Computed values

Fe3Si (Pm-3m), element: Fe
functional: r2SCAN, calibrated
isomeric shift of the ⁵⁷Fe Mössbauer line: 0.15 mm/s